A Na(Hf) center in monoclinic HfO2 (space group #14) (total magnetic moment 1 μB for q = 0 and 0 μB for q = -1, metastable configuration at q = -1) was studied in DFT-r2SCAN (remark: one vibration describes it poorly; the host also self-traps holes; from an extrapolated curve; such barriers missed their lab check, and real ones can be far lower), where its classical capture barrier from the configuration-coordinate curves (hole capture at charge -1) equals 0.03 eV and its Marcus capture barrier (hole capture at charge -1) equals 0.06 eV.